Simulation summary

At the PBEsol on HSE06 geometries level, a Pd-on-Si substitution (Pd(Si)) in 4H-silicon carbide (4H polytype, charge -1, spin 3/2, on the hexagonal site of Si, about C3v symmetry, nucleus: C with 4 Si at 1.88 to 1.89 Å, 4.77 Å from the atom with the most spin, mean of 3 alike) shows an isotropic ¹³C hyperfine coupling a of 5.36 MHz, an axial ¹³C hyperfine coupling b (A∥ = a + 2b) of 1.03 MHz and a net spin on the atom (in its Voronoi cell) of 0.029 electrons.
According to DD-PBE0 on HSE06 geometries, a substitutional Be atom complexed with a substitutional Al atom (Be(C)–Al(C)) in C (carbon) [Fd-3m, no. 227] (charge +1, spin 1, about C3v symmetry, nucleus: C with 4 C at 1.53 to 1.55 Å, 2.42 Å from the atom with the most spin, mean of 3 alike) has an isotropic ¹³C hyperfine coupling a of 6.22 MHz, an axial ¹³C hyperfine coupling b (A∥ = a + 2b) of 2.03 MHz and a net spin on the atom (in its Voronoi cell) of 0.028 electrons.